First-principles data

- KLa2TaO6 (C2/m): r2SCAN lattice constant a 12.78 Å, lattice constant b 5.793 Å, lattice constant c 8.892 Å
- Al1 N4 Sc1 Y2 (C2/m, No. 12): r2SCAN lattice constant a 10.75 Å, lattice constant b 3.251 Å, lattice constant c 5.694 Å